Calculated properties

crystal  symmetry  case  functional  remark  result  experiment
a single Ir adatom at an A step (with a square microfacet), with Sn in every second site of its edge, of Ir(111)  -  -  DFT (PBEsol)  the adatom is metastable, as it's lower once it enters or rearranges the surface; the added element's arrangement is assumed  adsorption energy difference between the foot of the step and the terrace (step minus terrace, negative if the step is favored) -1.528 eV  -
the gas-phase dissociation Mo(NtBu)Br2 → MoBr2 + NtBu  -  -  ωB97M-V//ωB97X-D3(BJ)  not checked against measurements  energy required to break the bond at T = 0 K 4.79 eV  -
reaction [SnCl₃(OH)(H₂O)₂](aq) ⇌ [SnCl₃(OH)₂(H₂O)]⁻(aq) + H⁺(aq)  -  -  ωB97M-V/SMD//B3LYP-D4 with 12 explicit outer waters plus a DLPNO-CCSD(T) correction found without them  the same calculation in ωB97M-V/SMD missed its lab check; the method's mean absolute error on like measurements is 1.9 log units  pK_a at 25 °C 5.4  -
atomic Cl adsorbed on a free monolayer of WS2  -  coverage 0.72 per nm²  r²SCAN+rVV10  not checked against measurements  adsorption energy (negative if bound) -0.81 eV; E_ads (vs. ½ Cl₂) 0.50 eV  -
the gas-phase dissociative ionization e⁻ + ZrCl(NMe2)2 → ZrCl(NMe2)⁺ + NMe2 + 2 e⁻  -  -  PBE0-D3(BJ)//ωB97X-D3(BJ)  not checked against measurements  thermodynamic threshold (T = 0 K) 10.09 eV  -
HfO₂ film on the GaN(0001) substrate  -  O atom (bonded to 1 Ga at 1.91 Å and 2 Hf at 2.08 to 2.19 Å; 1.0 Å into the amorphous HfO2 from the interface at the Ga face (0001) of GaN) in a stack  r²SCAN ΔSCF on HSE06 geometries  atoms' shifts narrowly missed their lab check; one small model of the interface  O 1s chemical shift from the average binding energy in the bulk-like region of the amorphous HfO₂ 0.28 eV  -
SiO₂ on Si₀.₇₅Ge₀.₂₅(001) biaxially strained to the Si lattice constant  -  Si atom (bonded to 2 Si at 2.34 to 2.35 Å and 1 Ge at 2.39 Å; 0.0 Å from the defect's centre; 0.7 Å into the Si0.75Ge0.25 from the interface) at a Si dangling bond (backed by two Si and one Ge, a model of the Pb1 centre) (charge -1; 0.7 Å into the Si0.75Ge0.25 from the interface) in a stack  r²SCAN ΔSCF on HSE06 geometries  atoms' shifts narrowly missed their lab check; one small model of the interface; the alloy is an ordered stand-in; the frozen core made Si's shifts 12% too large in test molecules  Si 2p CLS vs. the same atom with the defect absent -1.57 eV  -
amorphous In-Ga-Zn oxide (In:Ga:Zn = 3:1:1)  -  Zn atom (bonded to 5 O at 1.92 to 2.35 Å), defect-free, quenched sample 2  r²SCAN with semicore states  such values missed their lab check; a learned potential made the glass  ⁶⁷Zn quadrupolar coupling constant C_Q -25.7 MHz  -
reaction CFBr₂I(g) + e⁻ → CBr₂I(g) + F⁻(g)  -  -  B2GP-PLYP-D3(BJ)//ωB97X-D3(BJ)  not checked against measurements  thermodynamic threshold (T = 0 K) 0.91 eV  -
Ge-terminated Si(001)-(2×1), clean apart from the reaction site, with Ge as the top atomic layer  -  reaction SiH2* → Si* + H2(g) (elimination from an adsorbed fragment; the group's H leaves with one of its own H atoms) bridging neighbouring atoms of two dimers in one row (Ge and Ge), 2.36 nm² simulation cell  r²SCAN+rVV10  not checked against measurements; the reference surface relaxed to a lower form  Ea 1.96 eV; Ea,rev (from adsorbed products) 0.88 eV  -
amorphous InGaZnO4 of low density (5.53 g/cm³)  -  O atom (bonded to 2 In and 1 Ga; to 2 In and 2 Ga without the defect; 3.04 Å from the defect) at interstitial H (charge -1; as H on metal; nearest metals In at 1.9 Å, In at 2.3 Å, Ga at 3.2 Å, In at 3.2 Å and In at 3.3 Å)  LAK on r²SCAN geometries  such values missed their lab check; a learned potential made the glass; usually not the lowest form at this charge  C_Q (e²qQ/h) of ¹⁷O 3.95 MHz  -
Ta_2/α-cristobalite SiO₂(101), F coverage 4.9 per nm²  -  no chemical reaction with the support  rev-vdW-DF2  the same calculation in r2SCAN+rVV10 missed its lab check; an atom lies within the surface; rests on an intact structure that is metastable against reacting with the surface; the program warned about an electronic state  energy of the heaped or upright form less the flat-lying form 1.16 eV  -
Ni(CO)₄* → Ni(CO)₃* + CO* on the Al/Ni-terminated NiAl(110) surface with 12.8 preadsorbed Al atoms/nm²  -  periodic surface cell of 0.94 square nanometres  harmonic transition-state theory on rev-vdW-DF2  this method missed its lab check on clean surfaces' barriers; the saddle has no imaginary mode on a rigid slab; the surface itself rearranges; may be too fast, as any rise to the separated fragments isn't counted  log10 of the reaction probability per gas-surface collision at 300 °C -4.6  -
dissociation of adsorbed CoCl into adsorbed Co and adsorbed Cl on Al/Co-terminated CoAl(110)  -  -  harmonic transition-state theory on r²SCAN+rVV10//rev-vdW-DF2  the same calculation in rev-vdW-DF2 missed its lab check on barriers; the energy of spin polarization is rev-vdW-DF2's; the program warned about an electronic state; the slab's lower magnetic state isn't used  lg(k_fwd/s⁻¹) at 200 °C 7.9; lg(k_fwd/s⁻¹) at 300 °C 8.6; lg(k_fwd/s⁻¹) at 400 °C 9.2; base-10 logarithm of the per-site reverse rate constant in s⁻¹ at 300 °C and unit coverages 8.8  -
tetragonal Pt₂Si  I4/mmm, tetragonal  (100) face, axes: 4.0 × 4.0 × 6.0 Å  r²SCAN+rVV10//rev-vdW-DF2  not checked against measurements  workfunction 5.3 eV  Pt2Si (I4/mmm): work function 5.6 eV
5-layer stack of BN in Ab Bc Ca Bc Cb stacking  -  site letters run upward through the stack, cations lowercase and anions uppercase  rev-vdW-DF2  not checked against measurements  VB edge position relative to E_vac on the upper side -5.901 eV; CBM energy referenced to the top-surface vacuum level -1.776 eV  -